{"formula": "BaSn4Te5", "sg": "R-3m", "xc": "r²SCAN+rVV10", "net spin moment [Bohr magnetons per atom]": 0.00}
{"formula": "Li2AgB", "sg": "P-3m1", "xc": "r²SCAN", "net spin moment [Bohr magnetons per atom]": 0.00}
{"formula": "Y2SnTe5Se2", "sg": "Cmcm", "xc": "r²SCAN+rVV10", "net spin moment [Bohr magnetons per atom]": 0.00}
{"formula": "FrUTaO6", "sg": "P21", "xc": "r²SCAN", "net spin moment [Bohr magnetons per atom]": 0.00}
{"formula": "CdGeN2", "sg": "I-42d", "xc": "HSE", "net spin moment [Bohr magnetons per atom]": 0.00}
{"formula": "Na7As3H2", "sg": "I4/mmm", "xc": "GGA-PBEsol", "net spin moment [Bohr magnetons per atom]": 0.00}
{"formula": "YBi2O4Cl", "sg": "P4/mmm", "xc": "optB86b-vdW", "net spin moment [Bohr magnetons per atom]": 0.00}
{"formula": "Na4Hf3F15", "sg": "R-3", "xc": "r²SCAN", "remark": "the magnetic order is undecided", "net spin moment [Bohr magnetons per atom]": 0.05}
{"formula": "RbHI2", "sg": "I4/mcm", "xc": "r²SCAN+rVV10", "net spin moment [Bohr magnetons per atom]": 0.00}
{"formula": "CoF2", "sg": "Fm-3m", "xc": "HSE", "net spin moment [Bohr magnetons per atom]": 0.00}
{"formula": "NaLiAu", "sg": "Pnma", "xc": "r²SCAN", "net spin moment [Bohr magnetons per atom]": 0.00}
{"formula": "Cs2Pb2O3", "sg": "R3m", "xc": "r²SCAN+rVV10", "net spin moment [Bohr magnetons per atom]": 0.00}